Computed values

HSE run on CoAu2CuSn4 [P2/m], Pt substituting for Cu, 1 in 4 finished: substitution energy = -1.4 eV